Simulation summary

With HSE06, we obtain for Ti4C3O (space group R-3m) a volume of 10 Å³ per atom.